| formula | symmetry | case | theory | result |
|---|---|---|---|---|
| Y5GeSi2 | I4/mcm | - | r²SCAN | number of electrons outside the atoms per formula unit 0.14 |
| Pd9Ag2Au | P4/mmm | 197Au Mössbauer spectroscopy | r²SCAN | Au Mössbauer ΔE_Q -0.04 mm/s |